Simulation summary

DFT (r2SCAN) gives F on an interstitial site at the Shockley partial with a 90° angle between Burgers vector and dislocation line in silicon (Si) (Fd-3m) (Burgers vector 1/6⟨112⟩, line along ⟨110⟩, glide plane (111), core structure: glide set, with the single-period reconstruction, one defect per 15.4 Å of line) (remark: this method missed its lab check; the clean core has a lower form, which was corrected for) an E_b to the dislocation (E_b > 0 attractive), E_F − E_VBM = 0.08 eV of 0.83 eV and an E_b to the dislocation (E_b > 0 attractive), E_F − E_VBM = 0.59 eV of 1.01 eV.